Calculated properties

PBEsol run on MoWReS5Se, 2D slab finished: mixing enthalpy ΔH_mix with respect to Mo2ReS5Se and W2ReS5Se in the same 2D structure = 4.963 meV atom⁻¹